Calculated properties

AgZrPd2 in P4/mmm, at the lattice parameters of MgZrPd2 by v2-sregTM => density of states within about 0.2 eV of the Fermi energy 0.673 states/eV per atom, average Fermi velocity 4.021 10⁵ m/s
HfMo2VC4 in P4/mmm by DFT-LDA => density of states within about 0.2 eV of the Fermi energy 0.478 states/eV per atom
Zr2Zn2GaAl in P-6m2 by r2SCAN meta-GGA => density of states within about 0.2 eV of the Fermi energy 0.342 states/eV per atom, direction-averaged ω_p 3.952 eV, free-carrier plasma energy in the ab plane 2.893 eV, c-axis Drude plasma frequency 5.488 eV, (ρλ)_avg over directions 18.13 10⁻¹⁶ Ω m², ab-plane ρ × λ 29.12 10⁻¹⁶ Ω m²
Ti3Zn2Si in P4/mmm, at the lattice parameters of Ti3Zn2Ga by r2SCAN meta-GGA => density of states within about 0.2 eV of the Fermi energy 0.911 states/eV per atom, direction-averaged ω_p 4.245 eV, free-carrier plasma energy in the ab plane 4.812 eV, c-axis Drude plasma frequency 2.780 eV, (ρλ)_avg over directions 10.07 10⁻¹⁶ Ω m², ab-plane ρ × λ 7.614 10⁻¹⁶ Ω m²
PdCu4 in I4/m by r2SCAN meta-GGA => density of states within about 0.2 eV of the Fermi energy 0.305 states/eV per atom
WNbAs2P2 in Cm by AM05 => density of states within about 0.2 eV of the Fermi energy 0.434 states/eV per atom
Zr2AlC MAX phase in P63/mmc by r2SCAN meta-GGA => density of states within about 0.2 eV of the Fermi energy 0.296 states/eV per atom
Ti2PdN in R3m by r2SCAN+rVV10 => density of states within about 0.2 eV of the Fermi energy 0.778 states/eV per atom, average Fermi velocity 2.360 10⁵ m/s
hcp Mg in P6_3/mmc, -3.6% strain along the [11-20] axis, no transverse cell relaxation by MS-B86bl => density of states within about 0.2 eV of the Fermi energy 0.376 states/eV per atom, average Fermi velocity 9.191 10⁵ m/s, direction-averaged ω_p 7.154 eV, (ρλ)_avg over directions 10.97 10⁻¹⁶ Ω m², uniaxial stress (+ tensile, − compressive) -2.682 GPa
SrCu4Sb2 in R-3m by HSE06 hybrid DFT => density of states within about 0.2 eV of the Fermi energy 0.158 states/eV per atom
SrCu4P2 in R-3m by r2SCAN+D3(BJ) => density of states within about 0.2 eV of the Fermi energy 0.210 states/eV per atom
Ir2RhPt in Pmm2 by DFT-LDA => density of states within about 0.2 eV of the Fermi energy 1.085 states/eV per atom, average Fermi velocity 4.389 10⁵ m/s
Heusler ZrPd2Al in Fm-3m, +3% biaxial strain in the (001) plane by WC => density of states within about 0.2 eV of the Fermi energy 0.701 states/eV per atom, average Fermi velocity 3.644 10⁵ m/s, E_strained − E_unstrained 9.621 meV atom⁻¹, average of the two in-plane principal stresses (tension taken as positive) 3.365 GPa
YScC in P2/m, +2.4% strain along the [010] axis, no transverse cell relaxation by r2SCAN meta-GGA => density of states within about 0.2 eV of the Fermi energy 0.782 states/eV per atom, E_strained − E_unstrained 6.073 meV atom⁻¹, uniaxial stress (+ tensile, − compressive) 3.891 GPa
Ta2NbGa2 in P4/mbm, at the lattice parameters of Ta2NbSi2 by HSE06 hybrid DFT => density of states within about 0.2 eV of the Fermi energy 0.273 states/eV per atom
ZrCuGe in P6_3/mmc by r2SCAN meta-GGA => density of states within about 0.2 eV of the Fermi energy 0.375 states/eV per atom, direction-averaged ω_p 4.093 eV, free-carrier plasma energy in the ab plane 3.493 eV, c-axis Drude plasma frequency 5.086 eV, (ρλ)_avg over directions 15.74 10⁻¹⁶ Ω m², ab-plane ρ × λ 21.50 10⁻¹⁶ Ω m²
Ba2VO4 in I4/mmm by r2SCAN+rVV10 => density of states within about 0.2 eV of the Fermi energy 0.225 states/eV per atom, electron spin polarization in an energy window around E_F 100 %, maximum local spin moment 0.845 Bohr magnetons
SrMgZnSi2 in I-4m2, at the lattice parameters of SrAgZnSi2 by r2SCAN meta-GGA => density of states within about 0.2 eV of the Fermi energy 0.177 states/eV per atom, direction-averaged ω_p 2.689 eV, free-carrier plasma energy in the ab plane 2.719 eV, c-axis Drude plasma frequency 2.629 eV, (ρλ)_avg over directions 42.27 10⁻¹⁶ Ω m², ab-plane ρ × λ 41.93 10⁻¹⁶ Ω m²
CaPtAuIn in R3m by r2SCAN+SOC => density of states within about 0.2 eV of the Fermi energy 0.405 states/eV per atom, average Fermi velocity 7.778 10⁵ m/s
Nb3Si5As in C2, at the lattice parameters of Nb3Ge5As by DFT-LDA => density of states within about 0.2 eV of the Fermi energy 0.338 states/eV per atom
AgNb2B6 in P6/mmm by r2SCAN meta-GGA => density of states within about 0.2 eV of the Fermi energy 0.309 states/eV per atom
Heusler alloy TiRu2Ge, [110]–[001] shear strain: +3.6% by LAK => density of states within about 0.2 eV of the Fermi energy 0.016 states/eV per atom
La2PdCuGe2 in P-6m2, under an applied pressure of 1.5 GPa by optPBE-vdW => density of states within about 0.2 eV of the Fermi energy 0.673 states/eV per atom
CaCdMgSi2 in I-4m2 by r2SCAN meta-GGA => density of states within about 0.2 eV of the Fermi energy 0.310 states/eV per atom
Ag2B in P-3m1 by r2SCAN meta-GGA => density of states within about 0.2 eV of the Fermi energy 0.244 states/eV per atom, direction-averaged ω_p 7.654 eV, free-carrier plasma energy in the ab plane 8.333 eV, c-axis Drude plasma frequency 6.072 eV, (ρλ)_avg over directions 9.738 10⁻¹⁶ Ω m², ab-plane ρ × λ 7.975 10⁻¹⁶ Ω m²
TaGaP in P4/nmm by r2SCAN meta-GGA => density of states within about 0.2 eV of the Fermi energy 0.346 states/eV per atom
W2MoSnC4 in P3m1 by DFT (PBEsol) => density of states within about 0.2 eV of the Fermi energy 0.322 states/eV per atom
Zr2Hf2CoIrSi4 in C222, at the lattice parameters of Zr2Ta2CoIrSi4 by BLYP => density of states within about 0.2 eV of the Fermi energy 0.666 states/eV per atom, electron spin polarization in an energy window around E_F -3.27 %, maximum local spin moment 0.686 Bohr magnetons
Si5CGe4 in I-4m2, at 6 GPa by LDA+SOC => density of states within about 0.2 eV of the Fermi energy 0.071 states/eV per atom
Sc3GeO in Pm-3m by DFT (PBEsol) => density of states within about 0.2 eV of the Fermi energy 0.894 states/eV per atom, Voigt–Reuss–Hill shear modulus 43.37 GPa, isotropic Young's modulus in the Voigt–Reuss–Hill (VRH) scheme 115.9 GPa, C11 178.6 GPa, C12 86.86 GPa, C44 41.79 GPa
InSn3 in I4/mmm by AM05 (remark: doubtful) => density of states within about 0.2 eV of the Fermi energy 0.423 states/eV per atom
Ta2AuSi in P4/mmm by DFT-LDA => density of states within about 0.2 eV of the Fermi energy 0.495 states/eV per atom, average Fermi velocity 4.609 10⁵ m/s